First-principles data

crystal; space group; system; method; result
Cr₂MoVN₄; P6̄m2; -; DFT (PBEsol); DOS near E_F (about ±0.4 eV) 0.518 states/eV per atom
MnS₂; -; two-dimensional crystal; PBEsol+SOC; "largest local magnetic moment (spin contribution) 2.917 Bohr magnetons; largest magnitude of the atomic orbital moment μ_L 0.002 Bohr magnetons"